{"formula": "Al/Mo(211) (single adatom)", "xc": "DFT-PBEsol", "remark": "the same calculation in r2SCAN+rVV10 missed its lab check on barriers", "hopping diffusion barrier in the easiest direction [eV]": 0.424, "hopping diffusion barrier in the second easiest direction [eV]": 1.831, "barrier for exchange with a surface atom [eV]": 1.653}